Ba2AuTe2F2 (space group P-4m2, No. 115), Br(Te), 1 in 8 | optB88-vdW | DOS within ~0.4 eV of EF: 0.369 states/eV per atom